Calculated properties

When the (112) surface of Zr2RhIrGeTe (space group Pmm2) is calculated with r2SCAN (remark: may be polar), the E_surf is 1.68 J m⁻².
We ran r2SCAN+rVV10 on BaPt3Zn2 (10-11) (space group P6/mmm) and found that its E_surf is 1.52 J m⁻².
When the (311) surface of double perovskite Cs2AgGaBr6 (space group Fm-3m) is calculated with r2SCAN+rVV10 (remark: perhaps lowered by a distortion), the E_surf is 0.25 J m⁻².
When B4NbY (010) (space group Pmmm) is calculated with r2SCAN, the E_surf is 2.67 J m⁻².
When Ga2HfMnNi4 (01-18) (space group R-3m) is calculated with r2SCAN, the E_surf is 1.69 J m⁻².
We ran r2SCAN on ordered Hg0.75Cd0.25O (105) (space group I-42m) and found that its E_surf is 0.39 J m⁻².
We ran r2SCAN+rVV10 on Al2BeSe4 (101) (space group I-4) (remark: may be polar) and found that its E_surf is 0.67 J m⁻².
When Bi2Ca3O8 (211) (space group I4_1/a) is calculated with r2SCAN (remark: perhaps lowered by a distortion), the E_surf is 0.82 J m⁻².